Simulation summary

ScHf2Zr3N6 (C2/m), (010) surface, 9.6 Å film
functional: SOGGA
work function φ: 2.90 eV

Ta3W2Mo3 (Immm, orthorhombic), (100) face, 8.0-Å-thick slab
functional: BLYP
work function φ: 3.09 eV

SrCu3 (P63/mmc, hexagonal), (11-20) face, 10.4-Å-thick slab
functional: r2SCAN meta-GGA
work function φ: 3.26 eV

Y2Pd2Cu3 (C2/m, monoclinic), (100) face, 13.3-Å-thick slab
functional: DFT-LDA
work function φ: 3.21 eV

IrCo5 (Cm, monoclinic), (010) face, 3.8-Å-thick slab
functional: HSE06 hybrid DFT
work function φ: 4.47 eV

Y3AuZn2 (P-3m1), (10-10) surface, 13.0 Å film
functional: r2SCAN+SOC
work function φ: 3.45 eV

Ru2Co5, slab model of the (0001) surface, slab thickness ca. 14 Å, Miller indices {111} in the underlying cubic lattice, Ir substitution at the outermost Ru positions
functional: HISS
remark: doubtful
work function φ: 5.52 eV

Sc2NiAg (P4/mmm), (110) surface, 6.7 Å film
functional: DFT (PBEsol)
work function φ: 3.47 eV

TaW (Fd-3m, cubic), (311) face, 3.9-Å-thick slab
functional: r2SCAN meta-GGA
work function φ: 3.77 eV

CsRu2As2 (I4/mmm, tetragonal), (101) face, 15.5-Å-thick slab
functional: DFT (PBEsol)
work function φ: 3.97 eV

Pd2Te3 (P-3m1, trigonal), (10-10) face, 10.6-Å-thick slab
functional: r2SCAN meta-GGA
work function φ: 4.83 eV

NiTi martensite, (001) face, 13.9-Å-thick slab
functional: r2SCAN+rVV10
work function φ: 4.11 eV